Calculated properties

When Ba₄AgBi in No. 15 is calculated with DFT (r2SCAN), the electrons per atom (filled shells, Bi 6p) is 4.9 and the band centre from the Fermi level (filled shells, Bi 6p) is -2.11 eV. When Rb₂ZnSnBr₆ in No. 148 is calculated with hybrid DFT (HSE06), the theoretical band gap is 2.1 eV. We ran DFT (r2SCAN) on caesium acetylide in No. 189 and found that its nearest neighbours (C–C) is 1.26 Å and its nearest neighbours (Cs–C) is 3.26 Å. We ran DFT (r2SCAN) on Ca₃Mg₂Au₄ in No. 12 and found that its electrons per atom (filled shells, Au 5d) is 9.8 and its band centre from the Fermi level (filled shells, Au 5d) is -4.88 eV. When Cs₂PuI₂Cl₄ in No. 12 is calculated with r2SCAN+U, the energy above hull is 40 meV/atom and the density is 4.22 g/cm³. When Fe₂Rh₃Pd in No. 123 is calculated with DFT (r2SCAN), the magnetisation is 1.43 T and the spin polarisation at Fermi level is -52 %. When Y3RuB7 in Cmcm is calculated with DFT (r2SCAN), the nearest neighbours (B–B) is 1.74 Å, the nearest neighbours (Ru–B) is 2.32 Å and the nearest neighbours (Y–B) is 2.64 Å. When La₃Cu₄P₄ in No. 71 is calculated with DFT (r2SCAN), the reflectance (450 nm) is 41 %, the reflectance (550 nm) is 45 %, the reflectance (633 nm) is 45 % and the reflectance (650 nm) is 45 %. We ran DFT (r2SCAN) on V₄Ru₄Pt₅ in No. 87 and found that its field gradient Vzz (V) is -0.70 ×10²¹ V/m², its field gradient's asymmetry (V) is 0.58, its quadrupole coupling size (V) is 0.886 MHz, its highest NQR line (V) is 0.183 MHz, its field gradient Vzz (Ru) is 2.38 ×10²¹ V/m² and its field gradient's asymmetry (Ru) is 0.69. When V4GaC3 in P63/mmc is calculated with DFT (r2SCAN), the electrons per atom (filled shells, C 2p) is 3.3 and the band centre from the Fermi level (filled shells, C 2p) is -4.72 eV. When La₃SiTe₂ in No. 71 is calculated with r2SCAN+rVV10, the states at Fermi level with spin-orbit coupling is 0.37 per eV per atom. We ran r2SCAN+U on Co₃Mn₃Nb₂O₁₆ in No. 1 and found that its bulk over shear modulus is 1.91, its longitudinal sound speed is 6.77 km/s, its transverse sound speed is 3.76 km/s, its mean sound speed is 4.18 km/s, its Debye temperature is 567 K and its minimum lattice thermal conductivity is 1.6 W/(m K).